First-principles data

a Ge dangling bond backed by two Ge and one O, with the dangling-bond Ge swapped for B, near the HfO2 interface on Ge(001) (0.3 Å inside the Ge from interface 2, where its bottom (001) surface meets HfO2) was studied in HISS (remark: one site in one model; not checked against measurements), where its passivation reaction energy (negative if exothermic) exchanging atoms with α-rhombohedral B and Ge (Fermi level at mid-gap of Ge) equals 0.06 eV.